Calculated properties

Q: What does r²SCAN+rVV10 give for Os2AgF12 in P-1?
A: The mean Bader charge (Ag) is 1.10 e, the mean Bader charge (Os) is 2.83 e and the mean Bader charge (F) is -0.56 e.

Task: estimate the r²SCAN+rVV10 result for 2D layered perovskite Cs3Sb2I9.
Answer: mean Bader charge (Cs) 0.85 e, mean Bader charge (Sb) 1.03 e and mean Bader charge (I) -0.51 e

Q: What does r2SCAN give for InY in Cmcm?
A: The mean Bader charge (Y) is 1.57 e and the mean Bader charge (In) is -1.57 e.

Task: estimate the r2SCAN result for Zn3AuPdIrZr3 in P-6.
Answer: mean Bader charge (Zr) 1.67 e, mean Bader charge (Ir) -2.07 e, mean Bader charge (Pd) -1.48 e, mean Bader charge (Au) -1.31 e and mean Bader charge (Zn) -0.05 e

Task: estimate the r2SCAN result for CdCu2SiSe2S2 in C2.
Answer: mean Bader charge (Cu) 0.48 e, mean Bader charge (Cd) 0.89 e, mean Bader charge (Si) 2.38 e, mean Bader charge (Se) -0.96 e and mean Bader charge (S) -1.15 e

Q: What does r²SCAN+rVV10 give for AuCs2Cl in Cmcm?
A: The mean Bader charge (Cs) is 0.80 e, the mean Bader charge (Au) is -0.74 e and the mean Bader charge (Cl) is -0.85 e.

Task: estimate the r2SCAN result for orthorhombic perovskite NbAgO3 in Pbcm.
Answer: mean Bader charge (Ag) 0.72 e, mean Bader charge (Nb) 2.87 e and mean Bader charge (O) -1.20 e

Q: What does r2SCAN give for Zn4AuCu in C2/m?
A: The mean Bader charge (Cu) is -0.19 e, the mean Bader charge (Au) is -0.85 e and the mean Bader charge (Zn) is 0.26 e.